Computed values

crystal; symmetry; functional; result
Zr2IrPt5; Pbam; DFT-r2SCAN; "field gradient Vzz (Ir) -5.41 ×10²¹ V/m²; field gradient's asymmetry (Ir) 0.38"
orthorhombic Y3InS; Cmcm; r2SCAN+rVV10; "field gradient Vzz (In) 14.0 ×10²¹ V/m²; field gradient's asymmetry (In) 0.47; quadrupole coupling size (In) 261 MHz; highest NQR line (In) 42.7 MHz; field gradient Vzz (S) 1.46 ×10²¹ V/m²; field gradient's asymmetry (S) 0.57"
Na2AuSbCl6; P1; r2SCAN+rVV10; "field gradient Vzz (Au) -36.4 ×10²¹ V/m²; field gradient's asymmetry (Au) 0.29; quadrupole coupling size (Au) 481 MHz; highest NQR line (Au) 244 MHz"
orthorhombic Y5RhPt2; Pbam; DFT-r2SCAN; "field gradient Vzz (Pt) -1.96 ×10²¹ V/m²; field gradient's asymmetry (Pt) 0.49"
orthorhombic ScPtGe; Pnma; DFT-r2SCAN; "field gradient Vzz (Pt) 14.8 ×10²¹ V/m²; field gradient's asymmetry (Pt) 0.06"
monoclinic Ba2Ca3Pt2; C2/m; DFT-r2SCAN; "field gradient Vzz (Pt) -11.4 ×10²¹ V/m²; field gradient's asymmetry (Pt) 0.96"
monoclinic K2Tl2HgBr6; C2/m; r2SCAN+rVV10; "field gradient Vzz (Hg) 3.76 ×10²¹ V/m²; field gradient's asymmetry (Hg) 0.55; quadrupole coupling size (Hg) 35.2 MHz; highest NQR line (Hg) 18.5 MHz"
Rb2K2Au2O; Immm; DFT-r2SCAN; "field gradient Vzz (Au) -2.40 ×10²¹ V/m²; field gradient's asymmetry (Au) 0.60; quadrupole coupling size (Au) 31.8 MHz; highest NQR line (Au) 16.8 MHz"
tetragonal IrAuZn2; P4/mmm; DFT-r2SCAN; "field gradient Vzz (Ir) 8.59 ×10²¹ V/m²; field gradient's asymmetry (Ir) 0.00; quadrupole coupling size (Ir) 170 MHz; highest NQR line (Ir) 84.8 MHz; field gradient Vzz (Au) 31.0 ×10²¹ V/m²; field gradient's asymmetry (Au) 0.00"
orthorhombic Mg5Au; Cmcm; DFT-r2SCAN; "field gradient Vzz (Au) 16.2 ×10²¹ V/m²; field gradient's asymmetry (Au) 0.20; quadrupole coupling size (Au) 214 MHz; highest NQR line (Au) 108 MHz"
hexagonal DyHg3; P6_3/mmc; DFT-r2SCAN; "field gradient Vzz (Hg) -13.8 ×10²¹ V/m²; field gradient's asymmetry (Hg) 0.97; quadrupole coupling size (Hg) 129 MHz; highest NQR line (Hg) 73.9 MHz"
monoclinic PbAuCl3; P2_1/c; r2SCAN+rVV10; "field gradient Vzz (Au) -37.0 ×10²¹ V/m²; field gradient's asymmetry (Au) 0.44; quadrupole coupling size (Au) 489 MHz; highest NQR line (Au) 252 MHz"
orthorhombic Mg3Pt2Ga; Ibam; DFT-r2SCAN; "field gradient Vzz (Pt) -9.38 ×10²¹ V/m²; field gradient's asymmetry (Pt) 0.38"
rhombohedral LaNiIr2Al4; R-3m; DFT-r2SCAN; "field gradient Vzz (Ir) 2.66 ×10²¹ V/m²; field gradient's asymmetry (Ir) 0.00; quadrupole coupling size (Ir) 52.5 MHz; highest NQR line (Ir) 26.3 MHz"
Zr3RhIrIn3; P-6; DFT-r2SCAN; "field gradient Vzz (Ir) 28.0 ×10²¹ V/m²; field gradient's asymmetry (Ir) 0.00; quadrupole coupling size (Ir) 552 MHz; highest NQR line (Ir) 276 MHz"
orthorhombic Nb6Rh5Ir; Immm; DFT-r2SCAN; "field gradient Vzz (Ir) 3.16 ×10²¹ V/m²; field gradient's asymmetry (Ir) 0.17; quadrupole coupling size (Ir) 62.3 MHz; highest NQR line (Ir) 31.3 MHz"
rhombohedral RhAu6Zn12; R-3m; DFT-r2SCAN; "field gradient Vzz (Au) -22.5 ×10²¹ V/m²; field gradient's asymmetry (Au) 0.58; quadrupole coupling size (Au) 297 MHz; highest NQR line (Au) 157 MHz"
orthorhombic ZnAu2(SO4)4; Fdd2; DFT-r2SCAN; "field gradient Vzz (Au) -5.83 ×10²¹ V/m²; field gradient's asymmetry (Au) 0.85"
orthorhombic Sr3Al; Cmcm; DFT-r2SCAN; "field gradient Vzz (Al) 2.08 ×10²¹ V/m²; field gradient's asymmetry (Al) 0.72; quadrupole coupling size (Al) 7.37 MHz; highest NQR line (Al) 2.04 MHz"
monoclinic Sr3Cu2Ga4; C2/m; DFT-r2SCAN; "field gradient Vzz (Cu) 5.68 ×10²¹ V/m²; field gradient's asymmetry (Cu) 0.28; quadrupole coupling size (Cu) 30.2 MHz; highest NQR line (Cu) 15.3 MHz"
Ba7Pd4Pt; Cm; DFT-r2SCAN; "field gradient Vzz (Pt) 6.29 ×10²¹ V/m²; field gradient's asymmetry (Pt) 0.42"
orthorhombic NbPtAu; Cmcm; DFT-r2SCAN; "field gradient Vzz (Pt) 1.88 ×10²¹ V/m²; field gradient's asymmetry (Pt) 0.10"
hexagonal LaAuPb; P6_3/mmc; DFT-r2SCAN; "field gradient Vzz (Au) 26.1 ×10²¹ V/m²; field gradient's asymmetry (Au) 0.00"
orthorhombic La2Pt2In; Cmmm; DFT-r2SCAN; "field gradient Vzz (Pt) 37.4 ×10²¹ V/m²; field gradient's asymmetry (Pt) 0.97"